First-principles data

Calculations on Hf2FeCo4Ni2 (C2) with MACE-MPA-0 (machine-learned potential) yield a shear modulus (Hill average) of 63.55 GPa, a Young's modulus (Hill average) of 169.9 GPa, a highest zone-centre vibration of the computed cell of 308.1 cm⁻¹, an energy of mixing from Hf2FeCo6 and Hf2FeNi6 in the C2/m structure of 1.327 meV/atom, a Poisson's ratio (Hill average) of 0.337 and a longitudinal speed of sound in a polycrystal of 4.882 km/s. Calculations on hexagonal SrZnGa (P63/mmc) with PET-OMat-S (machine-learned potential) (remark: doubtful: it relaxed to a cell whose proportions differ from the given one's by over 8%) yield a shear modulus (Hill average) of 19.64 GPa, a Young's modulus (Hill average) of 49.72 GPa, an elastic constant C11 of 79.69 GPa, an elastic constant C12 of 23.16 GPa, an elastic constant C13 of 29.05 GPa and an elastic constant C33 of 31.69 GPa. With PET-OMat-S (machine-learned potential), we obtain for orthorhombic HfNb2Ge (Cmcm) a shear modulus (Hill average) of 54.68 GPa, a Young's modulus (Hill average) of 146.7 GPa, a Poisson's ratio (Hill average) of 0.342, a longitudinal speed of sound in a polycrystal of 4.816 km/s, a transverse speed of sound in a polycrystal of 2.363 km/s and an elastic Debye temperature of 298.6 K. Calculations on CrAsTe (Pca21) with PET-OMat-S (machine-learned potential) yield a shear modulus (Hill average) of 43.10 GPa, a Young's modulus (Hill average) of 107.6 GPa, a Poisson's ratio (Hill average) of 0.248, a longitudinal speed of sound in a polycrystal of 4.472 km/s, a transverse speed of sound in a polycrystal of 2.590 km/s and an elastic Debye temperature of 305.8 K. Calculations on Cu3GaAl2Se6 (C2) with PET-OMAD-S (machine-learned potential) yield a shear modulus (Hill average) of 26.88 GPa, a Young's modulus (Hill average) of 71.37 GPa and a Poisson's ratio (Hill average) of 0.328. With PET-OMat-S (machine-learned potential), we obtain for monoclinic SnGe2SiS8 (P2) a shear modulus (Hill average) of 13.35 GPa, a Young's modulus (Hill average) of 31.88 GPa, a highest zone-centre vibration of the computed cell of 521.7 cm⁻¹, a Poisson's ratio (Hill average) of 0.194, a longitudinal speed of sound in a polycrystal of 3.485 km/s and a transverse speed of sound in a polycrystal of 2.147 km/s. With MACE-MPA-0 (machine-learned potential), we obtain for FeCd6 (Cmcm) a shear modulus (Hill average) of 14.32 GPa, a Young's modulus (Hill average) of 39.19 GPa, a highest zone-centre vibration of the computed cell of 180.5 cm⁻¹, a Poisson's ratio (Hill average) of 0.369, a longitudinal speed of sound in a polycrystal of 2.899 km/s and a transverse speed of sound in a polycrystal of 1.322 km/s. With PET-MAD-S 1.6 (machine-learned potential), we obtain for hexagonal FrScSe2 (P63/mmc) a shear modulus (Hill average) of 22.59 GPa, a Young's modulus (Hill average) of 56.94 GPa, an elastic constant C11 of 71.49 GPa, an elastic constant C12 of 22.89 GPa, an elastic constant C13 of 20.50 GPa and an elastic constant C33 of 86.40 GPa. With PET-OMAD-S (machine-learned potential), we obtain for orthorhombic K2TlCl3 (Immm) a shear modulus (Hill average) of 8.91 GPa, a Young's modulus (Hill average) of 23.19 GPa, a Poisson's ratio (Hill average) of 0.301, a longitudinal speed of sound in a polycrystal of 2.994 km/s, a transverse speed of sound in a polycrystal of 1.598 km/s and an elastic Debye temperature of 169.5 K. Calculations on Ba2AuO2F (R-3m) with SevenNet-0+D3(BJ) (machine-learned potential) yield a shear modulus (Hill average) of 8.36 GPa, a Young's modulus (Hill average) of 23.69 GPa, an elastic constant C11 of 69.40 GPa, an elastic constant C12 of 55.07 GPa, an elastic constant C13 of 38.53 GPa and an elastic constant C33 of 47.26 GPa. With HSE06, we obtain for rhombohedral Cs4BeAs2 (R-3m) a shear modulus (Hill average) of 6.02 GPa, a Young's modulus (Hill average) of 15.70 GPa, an elastic constant C11 of 22.33 GPa, an elastic constant C12 of 10.62 GPa, an elastic constant C13 of 5.53 GPa and an elastic constant C33 of 31.76 GPa. With PET-OMat-S (machine-learned potential), we obtain for hexagonal Ti3Ni13 (P-6m2) a shear modulus (Hill average) of 82.68 GPa, a Young's modulus (Hill average) of 217.2 GPa, an elastic constant C11 of 312.5 GPa, an elastic constant C12 of 147.2 GPa, an elastic constant C13 of 120.9 GPa and an elastic constant C33 of 348.2 GPa. Calculations on monoclinic Mg3CdHf4Pt6 (Pm) with PET-MAD-S 1.6 (machine-learned potential) yield a shear modulus (Hill average) of 43.25 GPa, a Young's modulus (Hill average) of 116.7 GPa, a highest zone-centre vibration of the computed cell of 317.9 cm⁻¹, an energy of mixing from Mg2Hf2Pt3 and Cd2Hf2Pt3 in the R3m structure of -0.082 meV/atom, a Poisson's ratio (Hill average) of 0.349 and a longitudinal speed of sound in a polycrystal of 3.767 km/s. Calculations on tetragonal Rh8Pt (I4/mmm) with SevenNet-0 (machine-learned potential) yield a shear modulus (Hill average) of 64.65 GPa, a Young's modulus (Hill average) of 179.3 GPa, an elastic constant C11 of 372.7 GPa, an elastic constant C12 of 180.8 GPa, an elastic constant C13 of 238.5 GPa and an elastic constant C33 of 312.4 GPa. With PET-OMat-S (machine-learned potential), we obtain for tetragonal DyAu2Al2 (P4/nmm) a shear modulus (Hill average) of 24.36 GPa, a Young's modulus (Hill average) of 67.59 GPa, an elastic constant C11 of 128.3 GPa, an elastic constant C12 of 68.11 GPa, an elastic constant C13 of 99.31 GPa and an elastic constant C33 of 126.7 GPa. Calculations on orthorhombic Rb2TlP (Amm2) with r²SCAN yield a shear modulus (Hill average) of 7.17 GPa, a Young's modulus (Hill average) of 18.84 GPa, a Poisson's ratio (Hill average) of 0.314, a longitudinal speed of sound in a polycrystal of 2.445 km/s, a transverse speed of sound in a polycrystal of 1.272 km/s and an elastic Debye temperature of 126.0 K. With SevenNet-0+D3(BJ) (machine-learned potential), we obtain for Y4Zr3O12 (R-3) a shear modulus (Hill average) of 73.75 GPa, a Young's modulus (Hill average) of 186.6 GPa, an elastic constant C11 of 314.9 GPa, an elastic constant C12 of 149.5 GPa, an elastic constant C13 of 92.12 GPa and an elastic constant C33 of 110.4 GPa. With PBEsol, we obtain for rhombohedral ScAlInGaO6 (R3) a shear modulus (Hill average) of 89.72 GPa, a Young's modulus (Hill average) of 233.9 GPa, an elastic constant C11 of 345.3 GPa, an elastic constant C12 of 160.7 GPa, an elastic constant C13 of 121.2 GPa and an elastic constant C33 of 302.6 GPa. With MACE-MPA-0 (machine-learned potential), we obtain for Ni4Pd2InSn (Amm2) a shear modulus (Hill average) of 48.04 GPa, a Young's modulus (Hill average) of 129.5 GPa, a highest zone-centre vibration of the computed cell of 217.7 cm⁻¹, an energy of mixing from Ni6InSn and Pd6InSn in the P-6m2 structure of 25.73 meV/atom, a Poisson's ratio (Hill average) of 0.348 and a longitudinal speed of sound in a polycrystal of 4.546 km/s. Calculations on tetragonal NaLiInGaS4 (I-4) with SevenNet-0 (machine-learned potential) yield a shear modulus (Hill average) of 13.15 GPa, a Young's modulus (Hill average) of 35.04 GPa, an elastic constant C11 of 50.05 GPa, an elastic constant C12 of 24.91 GPa, an elastic constant C13 of 30.35 GPa and an elastic constant C33 of 42.09 GPa. With PET-OMAD-S (machine-learned potential), we obtain for Ga5NAs4 (Imm2) a shear modulus (Hill average) of 42.91 GPa, a Young's modulus (Hill average) of 108.1 GPa, a Poisson's ratio (Hill average) of 0.259, a Vickers hardness (empirical estimate) of 6.480 GPa, a longitudinal speed of sound in a polycrystal of 4.894 km/s and a transverse speed of sound in a polycrystal of 2.789 km/s. With PET-OMat-S (machine-learned potential), we obtain for NbWCo10Pt2Al2 (Imm2) a shear modulus (Hill average) of 75.68 GPa, a Young's modulus (Hill average) of 200.8 GPa, a highest zone-centre vibration of the computed cell of 321.0 cm⁻¹, an energy of mixing from NbCo5PtAl and WCo5PtAl in the Amm2 structure of 0.161 meV/atom, a Poisson's ratio (Hill average) of 0.326 and a longitudinal speed of sound in a polycrystal of 5.159 km/s. Calculations on Cr3Si-type Ti3Pt with MACE-MPA-0 (machine-learned potential) yield a shear modulus (Hill average) of 69.65 GPa, a Young's modulus (Hill average) of 185.9 GPa, an elastic constant C11 of 263.2 GPa, an elastic constant C12 of 148.8 GPa, an elastic constant C44 of 79.44 GPa and a Poisson's ratio (Hill average) of 0.334. Calculations on monoclinic Sr2SO5 (C2) with SevenNet-0 (machine-learned potential) yield a shear modulus (Hill average) of 18.13 GPa, a Young's modulus (Hill average) of 47.87 GPa, a highest zone-centre vibration of the computed cell of 789.7 cm⁻¹, a Poisson's ratio (Hill average) of 0.320, a longitudinal speed of sound in a polycrystal of 4.207 km/s and a transverse speed of sound in a polycrystal of 2.163 km/s.